compound  symmetry  system  method  remark  result
4H-CSi  P6_3mc  substitutional Li on the C site, 4H, C k site, +3 charge state, off-center Li, resembling a vacancy–interstitial pair  r²SCAN  -  on-site IFC of Li (softest axis) 7.6 eV/Å²; middle eigenvalue of the on-site force-constant matrix of Li 12.6 eV/Å²; largest eigenvalue of the on-site force-constant matrix of Li 12.8 eV/Å²
Ge  -  interstitial Li, q = +1  HSE06  -  Li self-force constant (same in all directions) 2.9 eV/Å²
β-Ga2O3  -  interstitial Li, q = +1  PBEsol  -  on-site IFC of Li (softest axis) 2.9 eV/Å²; middle eigenvalue of the on-site force-constant matrix of Li 5.8 eV/Å²; largest eigenvalue of the on-site force-constant matrix of Li 15.8 eV/Å²
beta-N4Si3  -  interstitial Li, q = +1  PBEsol  rough, as an atom is too loosely held to be harmonic  on-site IFC of Li (softest axis) 0.6 eV/Å²; middle eigenvalue of the on-site force-constant matrix of Li 2.1 eV/Å²; largest eigenvalue of the on-site force-constant matrix of Li 2.1 eV/Å²